Simulation summary

When Br1 Cl1 H4 Hg2 N2 (Pmm2) is calculated with MACE-MPA-0+D3(BJ) (machine-learned potential), the enthalpy of formation is -0.48 eV per atom.

When N6 Sr1 (Fddd) is calculated with PET-OMat-S (machine-learned potential), the enthalpy of formation is -0.29 eV per atom. As measured, it has a formation enthalpy of 8.8 kJ/mol, or 0.013 eV/atom (298 K).

When a free-standing 2D crystal of Bi2 Se2 Te1 (R3m) (number of layers: 1) is calculated with PBEsol+D3 (remark: doubtful: it includes the strain energy of another functional's geometry), the enthalpy of formation is -0.23 eV per atom.

We ran DFT-HSE06 on Al2 Hf1 Ta2 (P4/mbm) (remark: doubtful: it includes the strain energy of another functional's geometry) and found that its enthalpy of formation is -0.32 eV per atom.

We ran OFR2 on Sc4 Se1 Te5 (C2) (remark: doubtful: it includes the strain energy of another functional's geometry) and found that its enthalpy of formation is -1.38 eV per atom.

When S3 Se2 Te1 W3 (Cm) is calculated with MS0 (remark: doubtful: it includes the strain energy of another functional's geometry), the enthalpy of formation is -0.54 eV per atom.

We ran OFR2 on Ge1 Hf1 Ta1 (P4/nmm) (remark: doubtful: it includes the strain energy of another functional's geometry) and found that its enthalpy of formation is -0.58 eV per atom.

We ran BEEF-vdW on Ti2NiAu (P4mm) (remark: doubtful: it includes the strain energy of another functional's geometry) and found that its enthalpy of formation is -0.33 eV per atom.

When Ru6 Ta5 W1 (Immm) is calculated with optB88-vdW (remark: doubtful: it includes the strain energy of another functional's geometry), the enthalpy of formation is -0.35 eV per atom.

When Re1 S5 Se1 W2 (Cm) is calculated with r2SCAN+D3(BJ), the enthalpy of formation is -0.73 eV per atom.

When Fe13 In3 (Amm2) is calculated with DFT-PBEsol, the enthalpy of formation is 0.14 eV per atom.

When HfLi2Au2Hg (Cm) is calculated with DFT-PBEsol, the enthalpy of formation is -0.35 eV per atom.

We ran MACE-MPA-0 (machine-learned potential) on Cu1 Ta1 Zn2 (P4/mmm) and found that its enthalpy of formation is -0.05 eV per atom.

We ran DFT-r2SCAN on Ir5 Ru9 (P3m1) and found that its enthalpy of formation is 0.00 eV per atom.

We ran optPBE-vdW on Cu3 In1 O6 Sc2 (C2/m) and found that its enthalpy of formation is -2.14 eV per atom.

When Sb1 Sc1 Te3 (Pnma) is calculated with DFT-PBEsol, the enthalpy of formation is -0.64 eV per atom.

We ran DFT-HSE06 on As2 Ba1 Sb1 (C2/m) (remark: doubtful: it includes the strain energy of another functional's geometry) and found that its enthalpy of formation is -0.73 eV per atom.

We ran DFT-PBEsol on Al6PAs5 (C2) and found that its enthalpy of formation is -0.46 eV per atom.

We ran DFT-PBEsol on Bi1 Cs4 Na4 Sb3 Tl4 (R3m) and found that its enthalpy of formation is -0.29 eV per atom.

When a sheet of Ga3TeSeS (Cm) (1 layer) is calculated with DFT-r2SCAN (remark: doubtful: it includes the strain energy of another functional's geometry), the enthalpy of formation is -0.61 eV per atom.

We ran DFT-r2SCAN on Al1 Cu3 Zr2 (Fmmm) and found that its enthalpy of formation is -0.25 eV per atom.

We ran DFT-HSE06 on SrPd5Bi2 (Immm) (remark: doubtful: it includes the strain energy of another functional's geometry) and found that its enthalpy of formation is -0.55 eV per atom.

We ran DFT-PBEsol on Cs1 H4 Pd1 Rb1 (I4̄m2) and found that its enthalpy of formation is -0.31 eV per atom.

We ran DFT-r2SCAN on Hf4 Mo1 Pd1 (P4/mmm) and found that its enthalpy of formation is -0.21 eV per atom.

When As2 La1 Ni1 (P4/nmm) is calculated with mBEEF (remark: doubtful: it includes the strain energy of another functional's geometry), the enthalpy of formation is -1.00 eV per atom.

When a free-standing 2D crystal of Mo3 Se7 Te1 V1 (Cm) (number of layers: 1) is calculated with r2SCAN+D3(BJ)-ATM, the enthalpy of formation is -0.61 eV per atom.

We ran DFT-HSE06 on Ag1 Al3 Cu1 Sc1 (P6₃/mmc) (remark: doubtful: it includes the strain energy of another functional's geometry) and found that its enthalpy of formation is -0.28 eV per atom.

We ran PET-OMat-S (machine-learned potential) on TiNb2Si5Ge (C2) and found that its enthalpy of formation is -0.50 eV per atom.

When Fe1 Li1 O6 Sn2 (C2/c) is calculated with DFT-PBEsol (remark: not the ground state), the enthalpy of formation is -1.55 eV per atom.

We ran DFT-r2SCAN on Ag2 Be1 S3 Sn1 Te1 (P1) and found that its enthalpy of formation is -0.45 eV per atom.

We ran DFT (LDA) on Co1 Si2 Ti2 (P4/mbm) (remark: doubtful: it includes the strain energy of another functional's geometry) and found that its enthalpy of formation is -0.84 eV per atom.

We ran DFT-HSE06 on Cu3 Sr1 (R3̄m) (remark: doubtful: it includes the strain energy of another functional's geometry) and found that its enthalpy of formation is -0.05 eV per atom.